Computed values

| Crystal | Case | Functional | Remark | Standard deviation of the whole ESR pattern from In, Ga and H hyperfine splittings (mean over 26 sites) [mT] | Standard deviation of the whole ESR pattern from In, Ga and H hyperfine splittings (lowest of 26 sites) [mT] | Standard deviation of the whole ESR pattern from In, Ga and H hyperfine splittings (highest of 26 sites) [mT] | Scatter (1σ) of the standard deviation of the whole ESR pattern from In, Ga and H hyperfine splittings (over 26 sites) [mT] |
|---|---|---|---|---|---|---|---|
| a-InGaZnO4 (cooling rate 270 K/ps) | O vacancy (charge +1) | HSE06 on r2SCAN geometries | not checked against measurements; a learned potential made the glass; such forms are almost never the stable ones; some sites may ionize in a larger cell; some sites aren't minima in HSE06; some sites ionize in HSE06 | 205.0 | 9.4 | 576.0 | 163.2 |